Simulation summary

formula, symmetry, functional, remark, isotropic Eliashberg T_c [K]
Y3Pd4, R-3, isotropic Eliashberg theory in PBEsol, -, 0.0
Li3Au13, Amm2, isotropic Eliashberg theory in r2SCAN, -, 0.0
Sc5As4S, Immm, isotropic Eliashberg theory in r2SCAN, -, 0.0
Nb5Ge, Cmmm, isotropic Eliashberg theory in r2SCAN, -, 2.1
Zr2Ti2C3, C2/m, isotropic Eliashberg theory in r2SCAN, -, 0.0
HfSiSe, P4/nmm, isotropic Eliashberg theory in PBEsol, relaxed again to a c axis 11% shorter than its try's, 0.0
Ni2CuSi4, R-3m, isotropic Eliashberg theory in r2SCAN, -, 0.0
Sc3CuO, Cmcm, isotropic Eliashberg theory in r2SCAN, -, 1.6
Zr2TcRu, Fm-3m, isotropic Eliashberg theory in r2SCAN, -, 0.0
In3Se4, R-3m, isotropic Eliashberg theory in PBEsol, -, 0.3
Ti3NbC, C2/m, isotropic Eliashberg theory in r2SCAN, -, 4.5
In2Se, P-3m1, isotropic Eliashberg theory in r2SCAN, -, 2.4